First-principles data

## A15 Nb3Te(111) contact to rhombohedral KLaS2(0001)
r2SCAN+rVV10 with HSE06 band edges results
remark: this method failed a lab check: a barrier's change between two metals on one substrate
electron barrier: -0.04 eV
hole barrier: 3.48 eV

## MoPt2Si3 on InGaAs2(001)
r2SCAN with HSE06 band edges results
remark: this method failed its lab check
electron barrier: 0.02 eV
hole barrier: 0.50 eV

## diamond(100)–TaNi2Ga interface
r2SCAN with HSE06 band edges results
remark: this method failed its lab check
electron barrier: 4.13 eV
hole barrier: 1.17 eV

## tetragonal Ti5Te4(100) contact to ferroelectric orthorhombic HfO2(110)
r2SCAN+rVV10 with HSE06 band edges results
remark: this method failed a lab check: a barrier's change between two metals on one substrate
electron barrier: 1.20 eV
hole barrier: 4.84 eV

## AlN(10-10)–Er interface
r2SCAN with HSE06 band edges results
remark: this method failed its lab check; 4f levels left out
electron barrier: 2.45 eV
hole barrier: 3.16 eV

## TiFe on Si(111)
r2SCAN with HSE06 band edges results
remark: this method failed its lab check
electron barrier: 0.41 eV
hole barrier: 0.71 eV

## tetragonal Pd4S(100) contact to rhombohedral CaPtF6(01-12)
r2SCAN+rVV10 with HSE06 band edges results
remark: this method failed a lab check: a barrier's change between two metals on one substrate
electron barrier: 0.87 eV
hole barrier: 3.78 eV

## AlB2-type ThNi2(0001) contact to t-ZrO2(101)
r2SCAN+rVV10 with HSE06 band edges results
remark: this method failed a lab check: a barrier's change between two metals on one substrate
electron barrier: 1.45 eV
hole barrier: 4.24 eV

## trigonal HfTe2(0001) contact to monoclinic In2Ge2O7(110)
r2SCAN+rVV10 with HSE06 band edges results
remark: this method failed a lab check: a barrier's change between two metals on one substrate
electron barrier: 0.63 eV
hole barrier: 3.25 eV

## face-centered cubic Pd(111) contact to rhombohedral ZnTiO3(10-14)
r2SCAN+rVV10 with HSE06 band edges results
remark: this method failed a lab check: a barrier's change between two metals on one substrate
electron barrier: 1.84 eV
hole barrier: 2.93 eV

## diamond(100)–TiSi interface
r2SCAN with HSE06 band edges results
remark: this method failed its lab check
electron barrier: 3.90 eV
hole barrier: 1.40 eV

## InP(100)–Ir interface
r2SCAN with HSE06 band edges results
remark: this method failed a lab check: a barrier's change between two contacts on one III–V crystal; this method failed a lab check: a barrier's change between two nitrides or other such compounds on Si or Ge
electron barrier: 0.59 eV
hole barrier: 0.75 eV